Simulation summary

Ge₃Te₂Se [#156] was studied in the study of doping limits (r2SCAN+rVV10, against HSE06's band edges), where its n-type doping limit below the conduction band minimum equals 0.67 eV, its EF − EV at the p-type doping limit equals -0.48 eV and its doping limit (lesser of n-type and p-type) equals -0.48 eV.
Within r2SCAN meta-GGA, the (100) surface of Sc3SbTe3 [I4132] (remark: on (100), N next to Sc, H to Te) is found to have a r2SCAN NH₃* dissociation barrier of 1.72 eV, a NH₃ dissociation barrier starting from the gas-phase molecule at the r2SCAN level of 0.53 eV, a r2SCAN final-state (FS) energy of NH₃ split into neighbouring adsorbates of 0.46 eV and a NH₃ dissociation TS energy (r2SCAN) of 0.531 eV.
The point defect Va_O[0] in tapiolite Ta₂FeO₆ (O-rich) was studied in r2SCAN meta-GGA, where its formation energy equals 6.32 eV.
Mn(210) surface [#213] was studied in r2SCAN meta-GGA, where its E_surf equals 1.83 J m-2.
The (11-20) surface of CdAlAsSe [R3m] was studied in band alignment (HSE06, as a correction to r2SCAN+rVV10), where its band-edge margin for hydrogen production at pH 7 with the HSE06 hybrid functional equals 0.26 eV, its HSE06 driving force for water oxidation at pH 7 equals 0.67 eV and its lower of the HER and OER driving forces at pH 7 for the most stable facet (HSE06) equals 0.26 eV.
Within PBEsol against the same mixture relaxed again, Al₃Pa₄ [#191] (compare: mixture) is found to have a ΔE vs. competing-phase mixture (PBEsol) of 51 meV atom⁻¹.
LuDy₆Pr₁₇O₃₆ [#1] was studied in r2SCAN meta-GGA (remark: 4f moments left out), where its magnetic moment per atom equals 0.00 μB/atom.
Au₇Mg(211) surface [#225] was studied in r2SCAN+rVV10, where its E_surf equals 1.29 J m-2.